First-principles data

RPBE on rescaled r²SCAN geometries run on titanium trialuminide (I4/mmm), bound S–vacancy pair, with the vacancy on the Al site,, most favorable of the nonequivalent Al sites, S surrounded by 4 Ti and 8 Al atoms (remark: not checked against measurements) finished: binding energy Eb between the vacancy and the S interstitial (zero-point vibrations omitted, positive if binding is favourable) = 4.16 eV, S–vacancy binding energy (relative to interstitial S, positive for attraction, with r2SCAN ZPE correction) = 4.19 eV